We ran r2SCAN+rVV10 with HSE06 band edges on Os (0001) (P6_3/mmc) on a Ca4Bi2O (001) (I4/mmm) substrate (remark: this method failed a lab check: a barrier's change between two metals on one substrate) and found that its φ_Bn is 0.215 eV and its φ_Bp is 0.708 eV.
We ran r2SCAN with HSE06 band edges on ErAs on Ga2AsP(001) (remark: this method failed a lab check: a barrier's change between two contacts on one III–V crystal; this method failed a lab check: a barrier's change between two nitrides or other such compounds on Si or Ge; 4f levels left out) and found that its φ_Bn is 1.38 eV and its φ_Bp is 0.423 eV.